Calculated properties

formula & space group & case & experiment & theory & remark & result \\
\hline
GdPd$_2$In & #225 & - & - & HSE06 & - & computed band gap 0.00 eV \\
Cs2ScInO4 & P2/m & - & - & PBEsol & - & volume 16.3 Å³ per atom \\
Mg$_2$ZnS$_2$Se & #36 & - & - & PBEsol & - & computed widest gap near the Fermi level 2.634 eV; computed gap between filled and empty levels 2.634 eV \\
Ba2Au6ZnGa & R-3m & - & - & HSE12s & - & density of states within about 0.4 eV of the Fermi level 0.374 states/eV per atom \\
Fe8Sn & I4/mmm & - & - & HSE06 & - & computed band gap 0.00 eV \\
Si(001) surface & #11 & 15.7 Å film, hydrogen-capped & bulk Si (phase not stated): smallest direct gap = 3.4 eV (4.2 K, at Γ point) & HSE06 & - & computed smallest direct gap 0.883 eV; surface energy relative to the bulk and H2 molecules 0.101 J/m² \\
Ga$_7$As$_2$Sb$_5$ & #119 & tellurium replacing antimony (Te$_{\mathrm{Sb}}$) (site 3 of 3), 1 in 10 & - & MS1 & doubtful: it includes the strain energy of another functional's geometry & substitution energy 0.42 eV \\
CoNi$_3$Al$_4$ & #12 & copper replacing cobalt (Cu$_{\mathrm{Co}}$), 1 in 4 & - & PBEsol & - & lattice constant a 5.704 Å; lattice constant b 11.45 Å; lattice constant c 2.869 Å; mean distance from the doped site to its 8 nearest neighbours 2.499 Å; change in volume per atom 0.728 % \\
CaPd$_2$Zn$_2$ & #127 & platinum replacing palladium (Pt$_{\mathrm{Pd}}$), 1 in 12 & - & vdW-DF3-opt2 & doubtful: it includes the strain energy of another functional's geometry & substitution energy -0.35 eV \\
K$_2$B$_2$ZrO$_6$ & #166 & cesium replacing potassium (Cs$_{\mathrm{K}}$), 1 in 8 & - & r2SCAN & - & substitution energy 0.59 eV \\
La5Ir2Sn & Fmmm & neutral Sn interstitial, 32-atom cell & - & HISS & - & density of states within about 0.4 eV of the Fermi level 0.636 states/eV per atom \\
BaAuAl$_2$Ge & #107 & - & - & HSE06 & - & density of states within about 0.4 eV of the Fermi level 0.258 states/eV per atom \\